First-principles data

1. ilmenite NaBiO3 in R-3: HSE06 calculated minimum direct energy gap 2.736 eV
2. Al2AsBi(11-20) surface in No. 156, 6.4 Å slab: B3LYP conduction band minimum below the vacuum level 3.87 eV